Computed values

We ran GGA-PBEsol on LiLu4GaS8 (No. 216) and found that its ΔE_f is -1.73 eV/atom.
We ran GGA-PBE on CaMgCl4 (No. 123) (remark: without LO-TO splitting) and found that its highest phonon wavenumber at q = 0 (without LO–TO splitting) is 257 cm^-1.
When 2H-Ge is calculated with HSE, the calculated band gap E_g is 0.39 eV.
Experiment gives InP (zincblende, F-43m) a Debye temperature of 321 K (300 K). When InP (No. 194) is calculated with PET-OMAD-S (machine-learned potential), the θ_D from the mean sound velocity is 241.1 K.